First-principles data

Calculations on InGaSeTe in P4/mbm with PBE yield an electronic density of states near the Fermi level (within about 0.4 eV) of 0.069 states/eV per atom and an energy per atom referenced to the Fmmm atomic arrangement of -5.180 meV per atom.
When Ti (P63/mmc) is measured, the Poisson's ratio is 0.345 (polycrystal) and the longitudinal speed of sound is 6100 m/s (typical value). When Ti (hcp, P63/mmc) is measured, the transverse speed of sound is 3092 m/s (polycrystal). When Ti (phase not stated) is measured, the Debye temperature is 420 K (mostly from low-temperature calorimetry). With PBEsol, we obtain for fcc titanium a stiffness matrix element C44 of 57.83 GPa, a VRH Poisson's ratio of 0.353, a speed of sound (longitudinal, polycrystalline) of 5.854 km s⁻¹, a transverse acoustic velocity v_T in polycrystalline form of 2.789 km s⁻¹ and a Debye temperature derived from elastic moduli of 366.2 K.
With vdW-DF-cx, we obtain for GeSiO4 in C2 (-3.6% biaxial strain in the (001) plane, other dimensions held) an average electron effective mass of 0.77 m_e.
Calculations on trigonal Ta4CN in P-3, #147 with PBE+rVV10L yield a computed band gap of 0.00 eV.
With PBE, we obtain for hexagonal CoPdGe in P-62m, #189 (on the lattice of IrPdGe) an average nearest-neighbor distance ⟨d_NN⟩ of 2.526 Å and an average nearest-neighbor distance at the 4-coordinate Co site of 2.490 Å.
Calculations on tetragonal BaSr2Ge3O9 in P4/mmm, #123 (+1.5% biaxial strain in the (110) plane) with r2SCAN yield a strain energy per atom of 6.030 meV per atom and an average in-plane stress (tensile positive) of 5.917 GPa.
Calculations on Fe3Co in Cmmm with LDA yield an electronic density of states near the Fermi level (within about 0.2 eV) of 0.855 states/eV per atom, an avg. Fermi velocity v_F of 3.183 10⁵ m/s, a degree of spin polarisation around E_F of -16.45 % and a largest atomic spin magnetic moment of 2.492 μ_B.
Calculations on trigonal BaAlSiH in P3m1, #156 (-1% biaxial strain in the (0001) plane) with PBE (remark: doubtful) yield an ε_s of 19.5.
Calculations on tetragonal RhCuAl4 in P4/mmm, #123 with r2SCAN yield an average volume per atom of 16.4 Å^3/atom.
Calculations on ScIn4Al3N8 in Pm (on the lattice of ScGa4Al3N8) with HSEsol yield a computed minimum direct band gap of 2.428 eV.
Calculations on Zn2SeTe in P3m1 (at 6 GPa) with MACE-MPA-0 (machine-learned potential) yield an average volume per atom of 24.2 Å^3/atom.
Calculations on ScInAl2O6 in P-3m1 (at 6 GPa) with PBEsol yield an average electron effective mass of 0.45 m_e.
With MACE-MPA-0 (machine-learned potential), we obtain for Fe2CoNiB4 in Pm an average volume per atom of 7.8 Å^3/atom.
Calculations on CuZn2O3 in R3 (at 5 GPa) with CHGNet 0.3.0 (machine-learned potential) yield an average volume per atom of 11.7 Å^3/atom.
With PET-OMAD-S (machine-learned potential), we obtain for orthorhombic Zn3CTe in Pmmm, #47 (at 4 GPa) an average volume per atom of 16.3 Å^3/atom.
With PET-OMat-S (machine-learned potential), we obtain for hexagonal W5Ge3 in P6_3/mcm, #193 a B_0 of 216 GPa.
Experimentally, ZnS (P63mc) has a band gap of 3.85 eV (4H). With LAK, we obtain for 4H-zinc sulfide a computed band gap of 3.07 eV.
When HgTe (coloradoite, F-43m) at ambient pressure is measured, the density is 8.07 g/cm³ (natural mineral, specific gravity). When HgTe (zincblende (B3), F-43m) at ambient pressure is measured, a = 6.41 Å. With PBE, we obtain for coloradoite (mercury telluride) (at 4 GPa) a length of lattice vector a of 6.446 Å, a ρ_calc of 8.140 g/cc, an average nearest-neighbor distance ⟨d_NN⟩ of 2.791 Å, a shortest center-to-vertex distance in the Hg coordination polyhedron of 2.791 Å, a first-shell Hg bond distance (max.) of 2.791 Å and a relative change in volume ΔV/V_0 of -8.701 %.
With r2SCAN+D3(BJ), we obtain for trigonal AlB5N5P in P3m1, #156 a length of lattice vector a of 2.570 Å, a cell length c of 20.96 Å, a ρ_calc of 2.522 g/cc and an average nearest-neighbor distance ⟨d_NN⟩ of 1.622 Å.
With r2SCAN, we obtain for tetragonal Al2PAs in P-4m2, #115 a harmonic average of the effective mass of holes over crystal directions of 0.318 m_e.
With LDA, we obtain for rhombohedral BiSbSe3 in R3m, #160 (remark: without LO-TO splitting) a maximum zone-center phonon frequency (no LO-TO splitting) of 195 cm⁻¹.
With PBEsol, we obtain for FeCd13 in C2/m an electronic density of states near the Fermi level (within about 0.4 eV) of 0.383 states/eV per atom, a degree of spin polarisation around E_F of -22.65 % and a largest atomic spin magnetic moment of 2.091 μ_B.
With PBE, we obtain for BaSrZr2O6 in Amm2 a computed band gap of 3.25 eV.
Calculations on WMoO2S2 in P-6m2 (at 2 GPa) with PBE yield a computed band gap of 0.00 eV.
Calculations on monoclinic Au3CuSn4 in P2/m, #10 with PBEsol+D3(BJ) yield a computed band gap of 0.00 eV.
Calculations on CoPtPdZn in Pmm2 (-1% biaxial strain in the (100) plane) with PBE yield an average volume per atom of 13.9 Å^3/atom.
With PET-OMat-S (machine-learned potential), we obtain for rhombohedral Cu6Zn in R-3m, #166 an average volume per atom of 12.1 Å^3/atom.
Calculations on tetragonal Li6O2ClBr in P4/mmm, #123 with r2SCAN+D4 (remark: doubtful) yield a harmonic average of the effective mass of holes over crystal directions of 1.152 m_e.
With PBE, we obtain for hexagonal WTiP2I2 in P-6m2, #187 (remark: doubtful: it includes the strain energy of another functional's geometry) a formation energy from the elements of 0.17 eV atom⁻¹.
With PBE, we obtain for hexagonal ScYO3 in P6_3/mmc, #194 (at 6 GPa) a relative change in volume ΔV/V_0 of -4.063 %.
Calculations on Mo8N5 in P-4m2 with PBEsol yield a formation energy from the elements of -0.43 eV atom⁻¹.
With PBE0@PBE, we obtain for tetragonal InGa2N3 in I-4m2, #119 (+1% uniaxial strain along [001]) a computed minimum direct band gap of 2.390 eV.